DFT results

- Hf<sub>0.5</sub>Zr<sub>0.5</sub>O<sub>2</sub> (polar orthorhombic Pca2₁) doped with Gd on 6.25% of the cation sublattice and charge-balanced by vacancies on 1.56% of O sites, film orientation (111), biaxial strain -2%, one Hf<sub>15</sub>Zr<sub>15</sub>Gd<sub>2</sub>O<sub>63</sub> SQS, switching path: uniform, via Pbcm, oxygen through the cation planes: DFT (r2SCAN) (remark: not checked against measurements) energy barrier for polarization reversal 141.3 meV per formula unit, energy difference between the reversed and initial states at fixed dopant positions 10.2 meV per formula unit, P<sub>sp</sub> (half the switching charge along c) 66.0 μC/cm²